Within DFT (PBEsol), B4 Fe1 Ni1 W4 in C2/m is found to have a formation energy of -0.50 eV per atom.